Simulation summary

Compound & Symmetry & Case & Method & Remark & Result \\
\hline
BSe & R3m, No. 160 & carriers: electrons, per-atom: 0.05 & r²SCAN & - & superconducting temperature with 0.05 electrons per atom in r2SCAN 23.1 K; superconducting temperature by anisotropic theory with 0.05 electrons per atom in r2SCAN 24.7 K; electron-phonon coupling λ with 0.05 electrons per atom in r2SCAN 0.88; logarithmic mean energy of the phonons that couple with 0.05 electrons per atom in r2SCAN 34.5 meV \\
B4Ta3 & Immm, No. 71 & - & isotropic Eliashberg theory in r²SCAN & - & superconducting temperature by isotropic Eliashberg theory 0.3 K \\
WC-type AsTa & - & (20-21) slab & r²SCAN+rVV10 & - & surface energy 2.44 J/m2 \\
Ir4BeSi2 & P4/mmm & - & r²SCAN & - & net magnetic moment 0.00 μB/atom \\
AgAuI2 & Ibam, No. 72 & - & HSEsol & without LO-TO splitting & highest zone-center phonon frequency 192 cm-1 \\
BeS4Zn3 & P-43m, No. 215 & temperature: 300, mass of: Be, mass: 65.4 & Boltzmann equation in r²SCAN, with Be's mass set to 65.4 & - & mean lattice thermal conductivity at 300 K by the Boltzmann equation in r2SCAN, with one element's mass changed 25.11 W/(m K); lattice thermal conductivity in its best direction at 300 K by the Boltzmann equation in r2SCAN, with one element's mass changed 25.11 W/(m K); lattice thermal conductivity in its worst direction at 300 K by the Boltzmann equation in r2SCAN, with one element's mass changed 25.11 W/(m K); ratio of the best direction's lattice thermal conductivity to the worst's at 300 K by the Boltzmann equation in r2SCAN, with one element's mass changed 1.00; mean lattice thermal conductivity with one isotope of each element at 300 K by the Boltzmann equation in r2SCAN, with one element's mass changed 26.30 W/(m K); mean width of the phonons, as a share of their frequency, at 300 K by the Boltzmann equation in r2SCAN, with one element's mass changed 1.49 % \\
Y3C & Immm & (001) surface & r²SCAN+rVV10 & - & surface energy 1.00 J/m2 \\
InNSc2 & P6_3/mmc, No. 194 & - & r²SCAN & - & net magnetic moment 0.00 μB/atom \\
AlCdSbSe & R3m, No. 160 & - & r²SCAN+rVV10 & - & net magnetic moment 0.00 μB/atom \\
ordered AuCd0.75Zn0.25 & P4/mmm, No. 123 & - & r²SCAN & - & density 13.71 g/cm³; energy above competing phases 5 meV/atom; cohesive energy 2.51 eV/atom; states at Fermi level 0.23 per eV per atom \\
BIrO3 & R-3c, No. 167 & - & r²SCAN & - & density 9.05 g/cm³; energy above competing phases 102 meV/atom; cohesive energy 5.96 eV/atom \\
Cs3NiO3 & P2_1/c, No. 14 & temperature: 300 & Boltzmann equation in r²SCAN+U & without scattering by spins & mean lattice thermal conductivity in r2SCAN+U at 300 K 0.49 W/(m K); lattice thermal conductivity in its worst direction at 300 K by the Boltzmann equation in r2SCAN+U 0.44 W/(m K); ratio of the best direction's lattice thermal conductivity to the worst's at 300 K by the Boltzmann equation in r2SCAN+U 1.34 \\
CsO24Ti4TlV6 & R-3, No. 148 & temperature: 300 & r²SCAN & - & lattice thermal conductivity along c at 300 K by the Boltzmann equation in r2SCAN 1.30 W/(m K) \\
BiBrDyNdO4 & P4mm, No. 99 & - & r²SCAN & - & bulk modulus 59 GPa \\
Al4MgTe7 & P2_1, No. 4 & (001) slab & r²SCAN & - & ionization energy 5.78 eV \\
B2NiO6Sn & R-3, No. 148 & temperature: 300 & Boltzmann equation in r²SCAN+U & without scattering by spins & mean lattice thermal conductivity in r2SCAN+U at 300 K 17.0 W/(m K); lattice thermal conductivity in its worst direction at 300 K by the Boltzmann equation in r2SCAN+U 14.59 W/(m K); ratio of the best direction's lattice thermal conductivity to the worst's at 300 K by the Boltzmann equation in r2SCAN+U 1.25 \\
AsBa3 & C2/m, No. 12 & - & r²SCAN+rVV10 & - & plasma frequency along a 0.59 eV; plasma frequency along b 0.41 eV; plasma frequency along c 0.53 eV; highest plasma frequency of any direction 0.62 eV \\
YTiOsO6 & P312 & - & HSE06 & - & net magnetic moment 0.00 μB/atom \\
CsGe8H & P2_1/m, No. 11 & - & HSE06 with independent particles & - & electronic permittivity by independent particles on HSE06's bands 12.14; absorption coefficient at 193 nm on HSE06's bands 159.21 per μm \\
AlBiCdMgTe2 & Imm2, No. 44 & - & HSE06 & - & calculated least direct gap 0.68 eV \\
B2Li4Si & P-6m2, No. 187 & - & r²SCAN, from the optical spectrum & - & plasma energy of the free electrons 5.22 eV \\
CdZnSi2P4 & I-4 & - & r²SCANh & - & electronic permittivity 9.04; lowest optical vibration at Γ 87 cm⁻¹; highest vibration at Γ, with the longitudinal shift 518 cm⁻¹ \\
Ru4Si3Zn & P-4m2, No. 115 & - & r²SCAN & - & volume 12.5 Å³/atom \\
Ag4Al2MnNiO8 & P2/m, No. 10 & temperature: 300, mass of: Al, mass: 58.9 & Boltzmann equation in r²SCAN+U, with Al's mass set to 58.9 & - & mean width of the phonons, as a share of their frequency, at 300 K by the Boltzmann equation in r2SCAN+U, with one element's mass changed 1.01 %; share of the lattice thermal conductivity that is tunnelling between modes at 300 K by the Boltzmann equation in r2SCAN+U, with one element's mass changed 1.66 %; share of the heat-carrying phonons' scattering that is by four-phonon collisions at 300 K by the Boltzmann equation in r2SCAN+U, with one element's mass changed 14.2 %; free path beyond which half of the heat is carried at 300 K by the Boltzmann equation in r2SCAN+U, with one element's mass changed 47.2 nm \\